DFT results

Crystal, Symmetry, System, Functional, Result
BaSrCrRuO6, P63mc, -, r²SCAN, largest atomic magnetic moment 2.05 μ_B; net magnetization 0.00 T; energy gain of the FM state over the most stable alternative spin configuration -373.7 meV per magnetic atom
Mn2GaSn, P4/mmm, -, r²SCAN, net magnetization 0.00 μB per atom
SrMnGeO5, P43, -, r²SCAN+U, cell volume per atom 12.7 Å³/atom
SbAs, Pnma, (001) surface plane, r²SCAN+rVV10, surface energy per unit area 0.33 J/m²
La2NiSnS6, P21/c, -, r²SCAN+rVV10, calculated smallest direct gap 0.82 eV
Sr2Pt3O8, R-3m, -, r²SCANh, cell volume per atom 14.2 Å³/atom
Hf2MoO7, P-1, -, "PET-MAD, harmonic, on a structure that the potential relaxed and DFT didn't", "MLIP-predicted lowest ω_opt(Γ) (< 0 if imaginary) 12 1/cm; ω_max(Γ) (MLIP, no LO-TO splitting) 1022 1/cm; lowest phonon frequency at cell-doubling wavevectors from a machine-learning potential (negative if imaginary) -34 1/cm; largest imaginary phonon frequency from a machine-learning potential (given as negative, 0 if none) -34 1/cm; upper limit of the phonon spectrum predicted by an ML potential 1022 1/cm"
Ta3SiBi2, P-1, -, r²SCAN+rVV10, net magnetization 0.00 μB per atom
Ag2RhSiSe5, C2/m, -, r²SCAN+rVV10, ΔHf -0.31 eV/atom
Cu5O4, P-1, -, r²SCAN+U, modulus of rigidity 35 GPa; E-modulus 96 GPa
MnFe6In4TiO18, P21212, -, r²SCAN+U, incompressibility 186 GPa
YCu3GaTc3O12, R-3, -, r²SCAN+U, μ₀M (noncollinearity allowed) 0.15 T
CuSeS3, P21, -, r²SCAN+rVV10, D_calc 3.78 g/cm^3; energy relative to the most stable decomposition products 32 meV atom⁻¹; cohesive energy Ec 3.31 eV/atom; density of states at the Fermi level 0.32 per eV per atom
aragonite CaCO3, Pnma, -, HSE06, calculated smallest direct gap 6.23 eV
Cd2Ru2O7, Fd-3m, (110) surface plane, r²SCAN, VBM depth below vacuum 5.88 eV
Mn2GeSi, P21, -, PBEsol, modulus of rigidity 134 GPa; E-modulus 332 GPa